Within r2SCAN, S at the symmetric Σ9 (221)[1-10] tilt GB in Cu (fcc) (substituting for Cu, 1.3 solute atoms per nm²) is found to have a minimum S-Cu distance of 2.35 angstrom, a Bader-analysis charge state of the sulfur solute (negative = electrons gained) of -0.80 e and an expansion normal to the boundary relative to the clean boundary of 0.02 angstrom.